Relaxed structures from a DFT study of a neutral Bi atom on Si's site in Br-covered Si(001)-2×1

They can include metastable forms and reference structures, such as a clean host or a free molecule. Learned potentials proposed many of the starting structures, and made any amorphous part.

A slab (BiBr16H32Si223, net moment 1 μB), relaxed in r2SCAN+rVV10 with the first 64 atoms held:
272
Lattice="15.3748 0 0 0 15.3748 0 0 0 32.5" pbc="T T F"
H 1.133 1.922 6
H 2.711 1.922 6
H 4.977 1.922 6
H 6.554 1.922 6
H 8.82 1.922 6
H 10.398 1.922 6
H 12.664 1.922 6
H 14.242 1.922 6
H 1.133 5.766 6
H 2.711 5.766 6
H 4.977 5.766 6
H 6.554 5.766 6
H 8.82 5.766 6
H 10.398 5.766 6
H 12.664 5.766 6
H 14.242 5.766 6
H 1.133 9.609 6
H 2.711 9.609 6
H 4.977 9.609 6
H 6.554 9.609 6
H 8.82 9.609 6
H 10.398 9.609 6
H 12.664 9.609 6
H 14.242 9.609 6
H 1.133 13.453 6
H 2.711 13.453 6
H 4.977 13.453 6
H 6.554 13.453 6
H 8.82 13.453 6
H 10.398 13.453 6
H 12.664 13.453 6
H 14.242 13.453 6
Si 0 1.922 6.968
Si 3.844 1.922 6.968
Si 7.687 1.922 6.968
Si 11.531 1.922 6.968
Si 0 5.766 6.968
Si 3.844 5.766 6.968
Si 7.687 5.766 6.968
Si 11.531 5.766 6.968
Si 0 9.609 6.968
Si 3.844 9.609 6.968
Si 7.687 9.609 6.968
Si 11.531 9.609 6.968
Si 0 13.453 6.968
Si 3.844 13.453 6.968
Si 7.687 13.453 6.968
Si 11.531 13.453 6.968
Si 0 0 8.327
Si 3.844 0 8.327
Si 7.687 0 8.327
Si 11.531 0 8.327
Si 0 3.844 8.327
Si 3.844 3.844 8.327
Si 7.687 3.844 8.327
Si 11.531 3.844 8.327
Si 0 7.687 8.327
Si 3.844 7.687 8.327
Si 7.687 7.687 8.327
Si 11.531 7.687 8.327
Si 0 11.531 8.327
Si 3.844 11.531 8.327
Si 7.687 11.531 8.327
Si 11.531 11.531 8.327
Si 1.922 0.002 9.679
Si 5.765 0 9.687
Si 9.609 0.001 9.681
Si 13.453 0.001 9.687
Si 1.922 3.844 9.681
Si 5.765 3.843 9.688
Si 9.609 3.844 9.682
Si 13.453 3.844 9.688
Si 1.922 7.687 9.681
Si 5.765 7.688 9.687
Si 9.609 7.687 9.682
Si 13.453 7.688 9.688
Si 1.922 11.529 9.679
Si 5.765 11.53 9.687
Si 9.609 11.53 9.681
Si 13.453 11.531 9.687
Si 1.922 1.923 11.038
Si 5.765 1.922 11.049
Si 9.609 1.922 11.039
Si 13.454 1.922 11.049
Si 1.922 5.766 11.036
Si 5.765 5.766 11.049
Si 9.609 5.766 11.038
Si 13.454 5.765 11.049
Si 1.922 9.608 11.038
Si 5.764 9.609 11.049
Si 9.609 9.609 11.039
Si 13.454 9.609 11.049
Si 1.922 13.453 11.028
Si 5.765 13.453 11.047
Si 9.609 13.453 11.036
Si 13.454 13.453 11.047
Si 0.008 1.922 12.404
Si 3.837 1.922 12.404
Si 7.694 1.922 12.403
Si 11.525 1.922 12.403
Si 0.008 5.765 12.402
Si 3.836 5.766 12.402
Si 7.693 5.766 12.402
Si 11.526 5.765 12.402
Si 0.007 9.609 12.404
Si 3.836 9.609 12.404
Si 7.693 9.61 12.403
Si 11.525 9.61 12.403
Si 0.012 13.453 12.395
Si 3.832 13.453 12.395
Si 7.694 13.453 12.4
Si 11.524 13.453 12.4
Si 11.522 -0.001 13.76
Si 0.012 3.845 13.764
Si 3.832 3.845 13.763
Si 7.696 3.844 13.761
Si 11.522 3.844 13.762
Si 0.012 7.686 13.763
Si 3.832 7.686 13.763
Si 7.696 7.687 13.762
Si 11.522 7.687 13.761
Si 0.015 11.536 13.757
Si 3.828 11.535 13.757
Si 7.697 11.532 13.76
Si 11.521 11.533 13.76
Si 0.016 15.371 13.757
Si 3.828 15.37 13.757
Si 7.697 15.373 13.76
Si 1.922 0 15.145
Si 1.922 3.845 15.146
Si 5.764 3.845 15.1
Si 9.609 3.842 15.139
Si 13.454 3.844 15.1
Si 1.922 7.686 15.146
Si 5.765 7.687 15.1
Si 9.609 7.689 15.139
Si 13.454 7.687 15.1
Si 1.922 11.531 15.145
Si 5.759 11.54 15.09
Si 9.609 11.533 15.14
Si 13.459 11.54 15.09
Si 5.76 15.366 15.09
Si 9.609 15.373 15.14
Si 13.46 15.366 15.09
Si 5.753 1.912 16.434
Si 13.466 1.91 16.435
Si 5.752 9.621 16.435
Si 13.466 9.619 16.434
Si 1.922 1.923 16.514
Si 9.61 1.921 16.508
Si 1.922 5.766 16.517
Si 5.766 5.766 16.455
Si 9.609 5.766 16.507
Si 13.453 5.765 16.455
Si 1.922 9.608 16.514
Si 9.609 9.61 16.507
Si 1.922 13.453 16.513
Si 5.764 13.453 16.453
Si 9.609 13.453 16.513
Si 13.455 13.453 16.453
Si 3.877 1.922 17.843
Si 7.642 1.901 17.818
Si 11.577 1.903 17.818
Si 15.343 1.919 17.842
Si 3.879 5.766 17.848
Si 7.66 5.765 17.842
Si 11.559 5.766 17.842
Si 15.34 5.765 17.848
Si 3.875 9.612 17.842
Si 7.642 9.628 17.818
Si 11.576 9.63 17.818
Si 15.342 9.609 17.843
Si 3.876 13.454 17.844
Si 7.655 13.452 17.843
Si 11.564 13.453 17.843
Si 15.342 13.452 17.844
Si 3.89 0.001 19.205
Si 7.641 -0.001 19.205
Si 11.578 0 19.205
Si 15.328 -0.001 19.204
Si 3.895 3.844 19.207
Si 7.608 3.82 19.17
Si 11.615 3.822 19.168
Si 15.326 3.841 19.206
Si 3.893 7.69 19.206
Si 7.604 7.709 19.168
Si 11.611 7.711 19.169
Si 15.324 7.687 19.207
Si 3.89 11.532 19.204
Si 7.641 11.531 19.205
Si 11.577 11.532 19.205
Si 15.329 11.53 19.205
Si 9.613 3.602 20.317
Si 9.606 7.93 20.317
Si 1.921 0 20.468
Si 1.923 3.838 20.464
Si 1.921 7.693 20.464
Si 1.923 11.531 20.468
Si 9.609 11.553 20.472
Si 9.609 15.353 20.472
Si 5.769 3.842 20.667
Si 13.45 3.843 20.666
Si 5.768 7.689 20.666
Si 13.45 7.69 20.667
Si 5.765 11.534 20.655
Si 13.452 11.533 20.655
Si 5.767 15.373 20.655
Si 13.453 15.372 20.655
Si 1.922 1.92 21.795
Si 9.611 1.863 21.831
Si 1.922 5.766 21.78
Bi 9.61 5.766 21.802
Si 1.922 9.611 21.796
Si 9.607 9.669 21.831
Si 1.922 13.453 21.797
Si 9.609 13.453 21.804
Si 5.764 13.453 22.049
Si 13.454 13.453 22.049
Si 5.768 1.918 22.056
Si 13.452 1.917 22.055
Si 5.743 5.766 22.065
Si 13.476 5.765 22.065
Si 5.767 9.614 22.055
Si 13.45 9.613 22.056
Si 0.099 1.92 23.287
Si 3.746 1.92 23.287
Si 7.783 1.924 23.311
Si 11.439 1.921 23.312
Si 0.119 5.767 23.281
Si 3.725 5.764 23.282
Si 0.098 9.612 23.287
Si 3.745 9.611 23.287
Si 7.779 9.61 23.312
Si 11.436 9.608 23.311
Si 0.097 13.454 23.288
Si 3.747 13.452 23.288
Si 7.782 13.455 23.288
Si 11.437 13.451 23.288
Si 7.594 5.768 23.541
Si 11.625 5.764 23.541
Si 0.716 0 24.498
Si 3.127 -0.001 24.498
Si 0.717 3.841 24.496
Si 3.127 3.84 24.496
Si 0.717 7.691 24.496
Si 3.127 7.69 24.496
Si 0.716 11.532 24.499
Si 3.128 11.531 24.498
Si 8.402 11.54 24.507
Si 10.814 11.537 24.506
Si 8.405 15.368 24.506
Si 10.817 15.366 24.507
Si 8.399 3.817 24.577
Si 10.824 3.813 24.579
Si 8.395 7.718 24.579
Si 10.82 7.714 24.577
Br 3.863 0 26.595
Br 15.352 0.003 26.593
Br 3.883 3.852 26.585
Br 15.339 3.854 26.586
Br 3.88 7.676 26.586
Br 15.335 7.68 26.584
Br 3.867 11.529 26.593
Br 11.551 11.548 26.601
Br 15.355 11.531 26.595
Br 7.67 11.555 26.604
Br 7.667 15.358 26.601
Br 11.548 15.351 26.604
Br 7.706 3.768 26.689
Br 11.518 3.763 26.691
Br 7.702 7.767 26.691
Br 11.513 7.764 26.689

A slab (BiBr16H32Si223, net moment 1 μB), relaxed in r2SCAN+rVV10 with the first 64 atoms held:
272
Lattice="15.3748 0 0 0 15.3748 0 0 0 32.5" pbc="T T F"
H 1.133 1.922 6
H 2.711 1.922 6
H 4.977 1.922 6
H 6.554 1.922 6
H 8.82 1.922 6
H 10.398 1.922 6
H 12.664 1.922 6
H 14.242 1.922 6
H 1.133 5.766 6
H 2.711 5.766 6
H 4.977 5.766 6
H 6.554 5.766 6
H 8.82 5.766 6
H 10.398 5.766 6
H 12.664 5.766 6
H 14.242 5.766 6
H 1.133 9.609 6
H 2.711 9.609 6
H 4.977 9.609 6
H 6.554 9.609 6
H 8.82 9.609 6
H 10.398 9.609 6
H 12.664 9.609 6
H 14.242 9.609 6
H 1.133 13.453 6
H 2.711 13.453 6
H 4.977 13.453 6
H 6.554 13.453 6
H 8.82 13.453 6
H 10.398 13.453 6
H 12.664 13.453 6
H 14.242 13.453 6
Si 0 1.922 6.968
Si 3.844 1.922 6.968
Si 7.687 1.922 6.968
Si 11.531 1.922 6.968
Si 0 5.766 6.968
Si 3.844 5.766 6.968
Si 7.687 5.766 6.968
Si 11.531 5.766 6.968
Si 0 9.609 6.968
Si 3.844 9.609 6.968
Si 7.687 9.609 6.968
Si 11.531 9.609 6.968
Si 0 13.453 6.968
Si 3.844 13.453 6.968
Si 7.687 13.453 6.968
Si 11.531 13.453 6.968
Si 0 0 8.327
Si 3.844 0 8.327
Si 7.687 0 8.327
Si 11.531 0 8.327
Si 0 3.844 8.327
Si 3.844 3.844 8.327
Si 7.687 3.844 8.327
Si 11.531 3.844 8.327
Si 0 7.687 8.327
Si 3.844 7.687 8.327
Si 7.687 7.687 8.327
Si 11.531 7.687 8.327
Si 0 11.531 8.327
Si 3.844 11.531 8.327
Si 7.687 11.531 8.327
Si 11.531 11.531 8.327
Si 1.922 0 9.681
Si 5.766 0 9.686
Si 9.609 0 9.681
Si 13.453 0 9.68
Si 1.922 3.843 9.682
Si 5.766 3.843 9.688
Si 9.609 3.843 9.682
Si 13.453 3.843 9.686
Si 1.922 7.687 9.682
Si 5.766 7.687 9.688
Si 9.609 7.687 9.682
Si 13.453 7.687 9.686
Si 1.922 11.532 9.682
Si 5.766 11.532 9.688
Si 9.609 11.532 9.682
Si 13.453 11.532 9.686
Si 1.922 1.921 11.039
Si 5.766 1.92 11.049
Si 9.609 1.92 11.039
Si 13.453 1.917 11.041
Si 1.921 5.765 11.039
Si 5.766 5.765 11.049
Si 9.61 5.765 11.039
Si 13.453 5.766 11.047
Si 1.921 9.61 11.039
Si 5.765 9.61 11.049
Si 9.61 9.61 11.039
Si 13.453 9.609 11.047
Si 1.922 13.454 11.039
Si 5.765 13.455 11.049
Si 9.609 13.454 11.039
Si 13.453 13.458 11.041
Si 0.002 1.916 12.397
Si 3.838 1.92 12.403
Si 7.693 1.919 12.403
Si 11.529 1.916 12.397
Si 0.005 5.764 12.402
Si 3.838 5.764 12.403
Si 7.694 5.764 12.403
Si 11.526 5.765 12.402
Si 0.005 9.61 12.402
Si 3.837 9.611 12.403
Si 7.693 9.61 12.403
Si 11.527 9.61 12.402
Si 0.002 13.459 12.397
Si 3.838 13.456 12.403
Si 7.693 13.455 12.403
Si 11.529 13.459 12.397
Si 0.009 0 13.765
Si 3.835 0 13.766
Si 7.696 0 13.766
Si 11.522 0 13.765
Si 0.001 3.836 13.752
Si 3.834 3.841 13.76
Si 7.698 3.841 13.76
Si 11.53 3.837 13.752
Si 0.008 7.687 13.762
Si 3.832 7.688 13.76
Si 7.699 7.687 13.76
Si 11.523 7.688 13.762
Si 0.001 11.538 13.752
Si 3.833 11.534 13.76
Si 7.697 11.534 13.76
Si 11.53 11.539 13.752
Si 1.922 0 15.147
Si 5.766 0 15.108
Si 9.609 0 15.147
Si 13.453 0 15.105
Si 1.911 3.829 15.125
Si 5.766 3.839 15.101
Si 9.621 3.829 15.126
Si 13.453 3.841 15.103
Si 1.921 7.687 15.141
Si 5.766 7.687 15.098
Si 9.611 7.687 15.141
Si 13.453 7.687 15.106
Si 1.91 11.546 15.126
Si 5.765 11.536 15.101
Si 9.62 11.546 15.125
Si 13.453 11.534 15.103
Si 5.766 5.763 16.448
Si 5.765 9.612 16.448
Si 1.922 1.922 16.515
Si 5.766 1.923 16.462
Si 9.61 1.921 16.516
Si 13.453 1.922 16.458
Si 1.902 5.748 16.488
Si 9.63 5.748 16.489
Si 13.453 5.763 16.457
Si 1.901 9.626 16.489
Si 9.629 9.627 16.489
Si 13.452 9.611 16.457
Si 1.921 13.454 16.515
Si 5.766 13.452 16.462
Si 9.609 13.453 16.515
Si 13.453 13.453 16.458
Si 11.561 1.922 17.848
Si 15.345 1.923 17.847
Si 3.852 5.724 17.804
Si 7.68 5.724 17.803
Si 11.564 5.763 17.849
Si 15.343 5.764 17.849
Si 11.562 9.611 17.849
Si 15.342 9.611 17.849
Si 3.851 9.651 17.803
Si 7.679 9.65 17.804
Si 11.561 13.452 17.847
Si 15.345 13.453 17.848
Si 3.874 1.921 17.852
Si 7.657 1.92 17.851
Si 3.874 13.455 17.851
Si 7.657 13.454 17.852
Si 3.675 7.688 19.04
Si 7.856 7.687 19.04
Si 3.887 0.001 19.215
Si 7.644 -0.001 19.215
Si 11.573 0 19.206
Si 15.333 0 19.206
Si 3.885 3.841 19.217
Si 7.645 3.84 19.215
Si 11.578 3.843 19.21
Si 15.328 3.844 19.209
Si 11.597 7.687 19.211
Si 15.308 7.688 19.211
Si 3.886 11.535 19.215
Si 7.646 11.534 19.217
Si 11.578 11.531 19.21
Si 15.327 11.531 19.21
Si 1.92 0 20.482
Si 9.611 0 20.482
Si 1.917 3.841 20.481
Si 9.613 3.841 20.48
Si 1.874 7.688 20.496
Si 9.657 7.686 20.496
Si 1.918 11.534 20.48
Si 9.614 11.534 20.481
Si 5.766 0 20.667
Si 13.453 0 20.65
Si 5.766 3.801 20.669
Si 13.453 3.844 20.664
Bi 5.766 7.687 20.689
Si 13.453 7.687 20.67
Si 13.453 11.53 20.664
Si 5.765 11.574 20.669
Si 1.918 1.923 21.812
Si 9.613 1.922 21.812
Si 1.924 5.758 21.817
Si 9.607 5.757 21.818
Si 1.924 9.618 21.818
Si 9.607 9.617 21.817
Si 1.918 13.453 21.812
Si 9.613 13.452 21.813
Si 13.453 1.916 22.047
Si 13.453 13.459 22.047
Si 5.766 1.904 22.072
Si 13.453 5.765 22.061
Si 13.453 9.61 22.061
Si 5.765 13.47 22.072
Si 5.765 5.535 22.26
Si 5.767 9.839 22.26
Si 0.086 1.918 23.296
Si 3.74 1.925 23.307
Si 7.792 1.924 23.307
Si 11.445 1.916 23.296
Si 0.096 5.762 23.308
Si 11.436 5.76 23.308
Si 0.095 9.615 23.308
Si 11.435 9.613 23.308
Si 0.086 13.459 23.296
Si 3.739 13.451 23.306
Si 7.791 13.45 23.307
Si 11.445 13.457 23.296
Si 3.707 5.736 23.361
Si 7.824 5.734 23.362
Si 3.707 9.641 23.362
Si 7.824 9.639 23.362
Si 0.708 0.001 24.51
Si 3.12 0.001 24.509
Si 8.412 -0.001 24.509
Si 10.824 -0.001 24.51
Si 0.681 3.83 24.528
Si 10.85 3.828 24.528
Si 0.709 7.689 24.522
Si 3.122 7.688 24.541
Si 8.409 7.687 24.541
Si 10.823 7.686 24.522
Si 0.681 11.546 24.528
Si 10.85 11.544 24.528
Si 3.084 3.815 24.554
Si 8.447 3.814 24.554
Si 3.084 11.561 24.554
Si 8.447 11.56 24.554
Br 3.863 -0.001 26.603
Br 7.674 0.002 26.604
Br 15.355 0.002 26.609
Br 3.834 3.822 26.644
Br 7.695 3.824 26.644
Br 11.588 3.836 26.622
Br 15.316 3.841 26.621
Br 3.858 7.686 26.636
Br 7.674 7.689 26.636
Br 11.56 7.685 26.618
Br 15.347 7.69 26.619
Br 11.589 11.533 26.622
Br 15.318 11.539 26.622
Br 3.835 11.551 26.644
Br 7.696 11.553 26.644
Br 11.554 15.372 26.608

A slab (BiBr16H32Si223, net moment 1 μB), relaxed in r2SCAN+rVV10 with the first 64 atoms held:
272
Lattice="15.3748 0 0 0 15.3748 0 0 0 32.5" pbc="T T F"
H 1.133 1.922 6
H 2.711 1.922 6
H 4.977 1.922 6
H 6.554 1.922 6
H 8.82 1.922 6
H 10.398 1.922 6
H 12.664 1.922 6
H 14.242 1.922 6
H 1.133 5.766 6
H 2.711 5.766 6
H 4.977 5.766 6
H 6.554 5.766 6
H 8.82 5.766 6
H 10.398 5.766 6
H 12.664 5.766 6
H 14.242 5.766 6
H 1.133 9.609 6
H 2.711 9.609 6
H 4.977 9.609 6
H 6.554 9.609 6
H 8.82 9.609 6
H 10.398 9.609 6
H 12.664 9.609 6
H 14.242 9.609 6
H 1.133 13.453 6
H 2.711 13.453 6
H 4.977 13.453 6
H 6.554 13.453 6
H 8.82 13.453 6
H 10.398 13.453 6
H 12.664 13.453 6
H 14.242 13.453 6
Si 0 1.922 6.968
Si 3.844 1.922 6.968
Si 7.687 1.922 6.968
Si 11.531 1.922 6.968
Si 0 5.766 6.968
Si 3.844 5.766 6.968
Si 7.687 5.766 6.968
Si 11.531 5.766 6.968
Si 0 9.609 6.968
Si 3.844 9.609 6.968
Si 7.687 9.609 6.968
Si 11.531 9.609 6.968
Si 0 13.453 6.968
Si 3.844 13.453 6.968
Si 7.687 13.453 6.968
Si 11.531 13.453 6.968
Si 0 0 8.327
Si 3.844 0 8.327
Si 7.687 0 8.327
Si 11.531 0 8.327
Si 0 3.844 8.327
Si 3.844 3.844 8.327
Si 7.687 3.844 8.327
Si 11.531 3.844 8.327
Si 0 7.687 8.327
Si 3.844 7.687 8.327
Si 7.687 7.687 8.327
Si 11.531 7.687 8.327
Si 0 11.531 8.327
Si 3.844 11.531 8.327
Si 7.687 11.531 8.327
Si 11.531 11.531 8.327
Si 1.922 0 9.675
Si 5.766 0 9.687
Si 9.609 0 9.68
Si 13.453 0 9.687
Si 1.922 3.843 9.681
Si 5.765 3.843 9.688
Si 9.609 3.843 9.682
Si 13.453 3.843 9.688
Si 1.922 7.687 9.68
Si 5.766 7.687 9.688
Si 9.609 7.687 9.682
Si 13.453 7.687 9.688
Si 1.922 11.531 9.68
Si 5.765 11.532 9.688
Si 9.609 11.532 9.682
Si 13.453 11.532 9.688
Si 1.922 1.918 11.031
Si 5.766 1.921 11.049
Si 9.609 1.92 11.038
Si 13.453 1.921 11.049
Si 1.922 5.766 11.036
Si 5.765 5.765 11.05
Si 9.609 5.765 11.039
Si 13.453 5.765 11.05
Si 1.922 9.609 11.036
Si 5.765 9.61 11.05
Si 9.609 9.61 11.039
Si 13.454 9.61 11.05
Si 1.922 13.457 11.031
Si 5.766 13.454 11.049
Si 9.609 13.454 11.038
Si 13.453 13.454 11.049
Si 0.011 1.916 12.397
Si 3.833 1.917 12.397
Si 7.695 1.92 12.403
Si 11.524 1.92 12.403
Si 0.008 5.765 12.402
Si 3.835 5.765 12.403
Si 7.694 5.764 12.403
Si 11.525 5.765 12.403
Si 0.008 9.61 12.403
Si 3.836 9.61 12.402
Si 7.694 9.61 12.403
Si 11.525 9.61 12.403
Si 0.011 13.458 12.397
Si 3.833 13.458 12.397
Si 7.694 13.455 12.403
Si 11.524 13.455 12.403
Si 0.011 0 13.763
Si 3.833 0 13.763
Si 7.698 0 13.765
Si 11.52 0 13.765
Si 0.019 3.836 13.753
Si 3.825 3.837 13.753
Si 7.698 3.841 13.761
Si 11.521 3.842 13.76
Si 0.013 7.687 13.762
Si 3.831 7.688 13.762
Si 7.696 7.687 13.761
Si 11.523 7.688 13.761
Si 0.018 11.538 13.753
Si 3.825 11.538 13.753
Si 7.697 11.533 13.76
Si 11.521 11.533 13.761
Si 1.922 0 15.146
Si 5.765 0 15.102
Si 9.609 0 15.146
Si 13.453 0 15.102
Si 1.922 3.84 15.145
Si 5.756 3.829 15.083
Si 9.61 3.842 15.145
Si 13.463 3.829 15.084
Si 1.922 7.687 15.148
Si 5.764 7.687 15.1
Si 9.609 7.687 15.14
Si 13.455 7.687 15.099
Si 1.922 11.534 15.145
Si 5.755 11.546 15.084
Si 9.608 11.533 15.145
Si 13.463 11.546 15.083
Si 5.746 5.748 16.429
Si 13.474 5.748 16.429
Si 5.745 9.627 16.429
Si 13.472 9.627 16.429
Si 1.922 1.92 16.518
Si 5.764 1.92 16.455
Si 9.609 1.923 16.518
Si 13.455 1.919 16.455
Si 1.923 5.763 16.516
Si 9.61 5.767 16.512
Si 1.921 9.612 16.516
Si 9.608 9.608 16.512
Si 1.922 13.454 16.518
Si 5.764 13.456 16.455
Si 9.609 13.452 16.518
Si 13.455 13.455 16.455
Si 3.876 1.92 17.848
Si 7.655 1.919 17.846
Si 11.564 1.92 17.846
Si 15.342 1.919 17.848
Si 7.633 5.729 17.809
Si 11.587 5.73 17.809
Si 3.876 5.763 17.847
Si 15.344 5.76 17.847
Si 3.875 9.614 17.847
Si 7.632 9.645 17.809
Si 11.585 9.646 17.809
Si 15.342 9.612 17.847
Si 3.876 13.456 17.848
Si 7.654 13.455 17.846
Si 11.564 13.456 17.846
Si 15.342 13.455 17.848
Si 7.406 7.687 19.06
Si 11.813 7.688 19.059
Si 3.893 0.001 19.213
Si 7.642 0 19.211
Si 11.577 0 19.211
Si 15.326 -0.001 19.213
Si 3.889 3.842 19.208
Si 7.635 3.837 19.211
Si 11.584 3.839 19.21
Si 15.331 3.84 19.208
Si 3.873 7.689 19.205
Si 15.346 7.686 19.205
Si 3.888 11.535 19.208
Si 7.634 11.535 19.21
Si 11.584 11.537 19.211
Si 15.33 11.533 19.208
Si 1.922 0 20.475
Si 9.609 0 20.477
Si 1.922 3.841 20.475
Si 9.61 3.788 20.464
Si 1.922 7.687 20.477
Bi 9.609 7.687 20.478
Si 1.921 11.534 20.475
Si 9.609 11.587 20.464
Si 5.77 0 20.667
Si 13.449 0 20.667
Si 5.762 3.837 20.665
Si 13.457 3.837 20.665
Si 5.714 7.688 20.687
Si 13.504 7.687 20.687
Si 5.762 11.537 20.665
Si 13.457 11.538 20.665
Si 1.923 1.921 21.804
Si 9.61 1.903 21.818
Si 1.922 5.764 21.8
Si 1.922 9.611 21.8
Si 1.921 13.454 21.804
Si 9.609 13.472 21.818
Si 9.609 5.534 21.975
Si 9.61 9.841 21.974
Si 5.77 1.92 22.065
Si 13.449 1.92 22.066
Si 5.761 5.753 22.066
Si 13.456 5.753 22.067
Si 5.762 9.622 22.067
Si 13.457 9.622 22.066
Si 5.769 13.455 22.066
Si 13.449 13.454 22.065
Si 0.098 1.921 23.296
Si 3.747 1.92 23.296
Si 7.788 1.929 23.312
Si 11.431 1.927 23.311
Si 0.104 5.763 23.297
Si 3.74 5.762 23.297
Si 0.103 9.612 23.297
Si 3.74 9.612 23.297
Si 7.787 13.448 23.311
Si 11.431 13.446 23.312
Si 0.097 13.454 23.296
Si 3.746 13.453 23.296
Si 7.746 5.735 23.37
Si 11.472 5.732 23.372
Si 7.747 9.643 23.371
Si 11.472 9.64 23.37
Si 0.716 0 24.507
Si 3.128 0 24.507
Si 8.403 0.001 24.514
Si 10.816 -0.001 24.514
Si 0.717 3.841 24.508
Si 3.128 3.84 24.509
Si 0.716 7.688 24.506
Si 3.128 7.687 24.506
Si 8.402 7.688 24.519
Si 10.817 7.686 24.519
Si 0.716 11.535 24.509
Si 3.127 11.534 24.509
Si 8.397 3.826 24.578
Si 10.818 3.824 24.577
Si 10.821 11.549 24.579
Si 8.4 11.551 24.577
Br 7.671 0.002 26.611
Br 15.356 0.002 26.604
Br 3.868 3.844 26.603
Br 15.349 3.848 26.602
Br 3.87 7.687 26.6
Br 7.689 7.69 26.623
Br 11.53 7.684 26.623
Br 15.349 7.688 26.6
Br 3.869 11.527 26.602
Br 15.35 11.531 26.603
Br 3.863 15.373 26.604
Br 11.548 15.373 26.61
Br 7.672 3.791 26.68
Br 11.543 3.784 26.678
Br 7.675 11.59 26.678
Br 11.546 11.584 26.68
